Simulation summary

RPBE gives near-interface oxygen vacancy in a-HfO2/a-SiO2, structural model 2 (1.2 Å into the amorphous SiO2 from interface 1, total charge 0, reaction: Si-Si + HF → Si-F + H-Si) (remark: one path at one site in one model; an end point may not be fully relaxed; may include a change elsewhere in the stack; the reactants have a lower arrangement; not checked against measurements) an energy barrier from the initial state to the transition state of 1.72 eV.
DFT-HSE06 gives an interface-adjacent O vacancy for o-Hf0.5Zr0.5O2(100) on a-Al2O3 (0.1 Å into the orthorhombic Hf0.5Zr0.5O2 from interface 2, total charge +1, reaction: H in the O vacancy → the vacancy + H on a nearby anion) (remark: one path at one site in one model; the reactants have a lower arrangement; not checked against measurements) an energy barrier from the initial state to the transition state of 3.03 eV.